r2SCAN+rVV10 run on KAlSi3CS6 (R3m) finished: shear modulus = 54 GPa, Young's modulus = 131 GPa
HSE06 hybrid DFT run on MgCuYS₃ (No. 62) finished: calculated least direct gap = 2.19 eV
r2SCAN meta-GGA run on Mo finished: bulk modulus = 274 GPa; vs experiment: bulk modulus 267 GPa
r2SCAN+rVV10 run on OsAsSe (No. 14), (100) surface plane finished: surface energy = 1.49 J/m2
derived from a search for surface states (r2SCAN) run on Sr₂AsO₄Cl (No. 57) finished: share of the crystal's semilocal gap that the face keeps = 98 %
HSE06 hybrid DFT run on Na2CaCl4 (Pbam) finished: calculated least direct gap = 6.56 eV
r2SCAN meta-GGA run on Nb₃Ti₁₃As₁₂ (No. 146) (remark: the magnetic order is undecided) finished: net moment = 0.01 μB/atom
r2SCAN+rVV10 run on ramsdellite MnO₂ (No. 62) finished: energy of formation = -2.06 eV/atom; vs experiment: formation enthalpy -520.1 kJ/mol (orthorhombic, 298 K)
band alignment in G0W0 (on r2SCAN's bands) run on ScGeH₃CO₃ (No. 148), (0001) surface plane finished: ionisation energy by G0W0 at the most stable face = 7.77 eV, electron affinity by G0W0 at the most stable face = 0.74 eV
a learned potential, on a structure that the potential relaxed and DFT didn't run on Zn₃Ni (No. 221) finished: volume by a learned potential, on a structure that it relaxed and DFT didn't = 12.87 Å³ per atom, formation energy by a learned potential, on a structure that it relaxed and DFT didn't = -0.175 eV per atom, energy above rivals by a learned potential, on a structure that it relaxed and DFT didn't = 40 meV per atom
HSE06 hybrid DFT run on W9TeO30 (P21/m) finished: net moment = 0.00 μB/atom
r2SCAN+rVV10 run on GeTe3 (P-3m1), (10-10) surface finished: surface energy = 0.35 J/m2
r2SCAN meta-GGA run on Sn₂Ir₄Ru₄Pr₃CsSi₆ (No. 115) (remark: 4f moments left out) finished: net moment = 0.00 μB/atom
HSE06 hybrid DFT run on Ti₂Ga₃Y₃O₁₂ (No. 230) finished: calculated least direct gap = 2.15 eV, calculated band gap with spin-orbit coupling = 2.15 eV
r2SCAN meta-GGA run on AuBiO₂ (No. 62) finished: shear modulus = 20 GPa, Young's modulus = 54 GPa
r2SCAN meta-GGA run on Ga₂CoS₄ (No. 82) finished: largest atomic moment = 2.34 μB, magnetisation = 0.00 T, lead of parallel spins over the best other order = -9 meV per magnetic atom
r2SCAN+rVV10 run on LiMgBeInTe4 (I-4) finished: net moment = 0.00 μB/atom
DFT (PBEsol) run on ThSiS₄ (No. 122) finished: energy of formation = -1.32 eV/atom
r2SCAN meta-GGA run on Y3IrIn5 (P-62m) finished: volume = 24.0 Å³/atom
HSE06+D3 run on BiSrLi₂I (No. 166) finished: calculated band gap = 1.54 eV
r2SCAN meta-GGA run on Al₂Au₆Mn (No. 189) finished: net moment = 0.00 μB/atom
r2SCAN meta-GGA run on WZrSi (No. 62), (210) surface plane finished: work function = 4.41 eV
r2SCAN meta-GGA run on InTcFe₂ (No. 129) (remark: the magnetic order is undecided) finished: largest atomic moment = 2.78 μB, magnetisation = 0.91 T, size of the spin polarisation at Fermi level = 2 %, lead of parallel spins over the best other order = 3 meV per magnetic atom
r2SCAN meta-GGA run on Pd₂Os₂Hf₃ (No. 139), (001) surface plane (remark: on (001), O next to Hf, H to Hf and Pd) finished: barrier to splitting gaseous H2O in r2SCAN = 0.49 eV, barrier to splitting adsorbed H2O in r2SCAN = 0.93 eV, transition-state energy for splitting H2O in r2SCAN = 0.49 eV, energy of H2O's fragments side by side in r2SCAN = -1.03 eV